DFT results

| Compound | Symmetry | System | Functional | Remark | Result |
|---|---|---|---|---|---|
| tetragonal SnS | P4/nmm, no. 129 | (001) surface, 11.8 Å film | MACE-MPA-0 (machine-learned potential) | - | surface energy σ 0.0 J m⁻² |
| Zr2PdGa | P4/mmm | (110) surface, 10.7 Å film | r2SCAN meta-GGA | - | surface energy σ 1.6 J m⁻² |
| tetragonal Y3VPd12 | P4/mmm, no. 123 | neutral interstitial B atom, 32-atom cell, from the pure elements | N12 | doubtful: it includes the strain energy of another functional's geometry | E_form -1.3 eV |
| AgCuAu2Sn2 | Cmme | (010) surface, 13.3 Å film | r2SCAN+D3(BJ)+SOC | - | electronic DOS in a window of about ±0.2 eV centered on the Fermi energy 0.382 states/eV per atom |
| monoclinic BaCuBSe3 | C2/m, no. 12 | - | r2SCAN meta-GGA | - | effective mass of electrons 0.44 m₀ |
| MnAu5Cu | P4/mmm | neutral Cu-on-Au antisite (11-fold site), 28-atom cell | MS0 | - | electronic DOS in a window of about ±0.4 eV centered on the Fermi energy 0.248 states/eV per atom; degree of spin polarisation around EF -4.73 %; total spin magnetic moment of the cell 19.13 μB; highest spin magnetic moment among all atomic sites 4.337 μB |
| Sr3CaFe4O12 | Amm2 | neutral Sr vacancy (site 3 of 3), 40-atom cell, from the pure elements | r2SCAN+rVV10 | doubtful: it includes the strain energy of another functional's geometry | E_form 9.2 eV |
| tetragonal Ca2Mg3Y | P4/mmm, no. 123 | - | DFT (PBEsol) | - | cell volume per atom 29 Å³/atom |
| trigonal RhPt2Ga2 | P-3m1, no. 164 | - | r2SCAN+SOC | - | electronic DOS in a window of about ±0.2 eV centered on the Fermi energy 0.211 states/eV per atom |
| Cu2InAlTe4 | I-4 | (100) surface, 6.1 Å film | DFT (PBEsol) | - | surface energy σ 0.5 J m⁻² |
| tetragonal CeCu2Si2 | I4/mmm, no. 139 | neutral Cu on the Ce site, 25-atom cell | r2SCAN meta-GGA | - | average outward displacement of the defect's nearest neighbors -0.015 angstrom; maximum host-atom displacement 0.064 angstrom |
| Pt4Pd3 | Immm | (100) surface, 5.5 Å film | EAM (force field) | - | surface energy σ 2.2 J m⁻² |
| tetragonal CoCu2Al2 | I4mm, no. 107 | (110) surface, 6.3 Å film | HISS | doubtful | workfunction 4.7 eV |
| rhombohedral FeCu2Al4 | R-3m, no. 166 | (0001) surface, 19.7 Å film | r2SCAN meta-GGA | - | electronic DOS in a window of about ±0.2 eV centered on the Fermi energy 0.340 states/eV per atom; degree of spin polarisation around EF 18.79 %; highest spin magnetic moment among all atomic sites 1.402 μB |
| orthorhombic V5Ge | Cmmm, no. 65 | (100) surface, 6.2 Å film | r2SCAN meta-GGA | - | electronic DOS in a window of about ±0.2 eV centered on the Fermi energy 1.177 states/eV per atom |
| monoclinic Ta2Mo2SSe6I | Cm, no. 8 | middle pair | rVV10 | doubtful: the average over energy may be far from the value at the Fermi level itself, and can even change the other way | electronic DOS in a window of about ±0.4 eV centered on the Fermi energy 0.400 states/eV per atom |
| monoclinic KLiCdO2 | C2/m, no. 12 | - | r2SCAN meta-GGA | - | cell volume per atom 15 Å³/atom |
| monoclinic La4SnSbSe2 | P2/m, no. 10 | neutral Sb on the Se site (site 2 of 2), 32-atom cell | optPBE-vdW | - | electronic DOS in a window of about ±0.4 eV centered on the Fermi energy 0.362 states/eV per atom |
| La3FeAu | C2/m | - | HSE06 hybrid DFT | - | computed E_gap 0.0 eV |
| Sr2V2O7 | C2/m | Ti substituting for V, 1 in 6 | r2SCAN meta-GGA | - | total spin magnetic moment of the cell 1 μB; highest spin magnetic moment among all atomic sites 0.439 μB |
| chalcopyrite CdSnAs2 | I-42d, no. 122 | substitutional Mo impurity at the Cd site, 1 in 8 | AM05 | - | computed gap between the highest occupied and lowest unoccupied levels 0.000 eV |
| tetragonal Cu2CoBr4 | I-42m, no. 121 | (101) surface, 9.9 Å film | HISS | - | highest spin magnetic moment among all atomic sites 2.692 μB |
| rhombohedral GaAl6Sb7 | R3m, no. 160 | neutral Sb vacancy defect (site 2 of 7), 42-atom cell | mTASK | - | total spin magnetic moment of the cell 1 μB; highest spin magnetic moment among all atomic sites 0.115 μB |
| orthorhombic YbCuSb | Cmc21, no. 36 | substitutional Bi impurity at the Sb site, 1 in 8 | SevenNet-0 (machine-learned potential) | doubtful | substitutional energy 0.6 eV |
| tetragonal MnAu2Al | P4/mmm, no. 123 | neutral Mn vacancy defect, 32-atom cell | HSE06 hybrid DFT | not the ground state | electronic DOS in a window of about ±0.4 eV centered on the Fermi energy 0.300 states/eV per atom; degree of spin polarisation around EF -21.14 %; total spin magnetic moment of the cell 31.14 μB; highest spin magnetic moment among all atomic sites 4.484 μB |
| Ti2CF2 | - | neutral Ti vacancy defect in a sheet, 45-atom cell | r2SCAN+D3(BJ)-ATM | doubtful | workfunction 5.2 eV |
| Ca2IrO4 | Cmmm | neutral Ir-on-Ca antisite, 28-atom cell | HSE06 hybrid DFT | - | electronic DOS in a window of about ±0.4 eV centered on the Fermi energy 0.201 states/eV per atom |
| hexagonal Cu5Al | P-62m, no. 189 | - | r2SCAN meta-GGA | - | lattice constant a 4.431 angstrom; c-axis lattice parameter 4.179 angstrom; calculated density 8.054 g/cm³; average nearest-neighbor distance 2.554 angstrom; min. internuclear distance 2.551 angstrom |
| triclinic TiNb2Mo6 | P-1, no. 2 | (001) surface, 15.1 Å film | HSE06 hybrid DFT | doubtful: it includes the strain energy of another functional's geometry | surface energy σ 3.2 J m⁻² |
| hexagonal TiMoCN | P63mc, no. 186 | substitutional P impurity at the N site, 1 in 8 | v2-sregTM | - | electronic DOS in a window of about ±0.4 eV centered on the Fermi energy 0.564 states/eV per atom; degree of spin polarisation around EF 7.20 %; total spin magnetic moment of the cell 6.52 μB; highest spin magnetic moment among all atomic sites 0.491 μB |
| monoclinic BeZnSiGeAs4 | C2, no. 5 | - | r2SCAN meta-GGA | - | formation energy -0.3 eV atom⁻¹ |
| monoclinic NiAu2 | C2/m, no. 12 | - | MACE-MPA-0 (machine-learned potential) | - | lowest ω_opt(Γ) (< 0 if imaginary) 60.30 cm⁻¹ |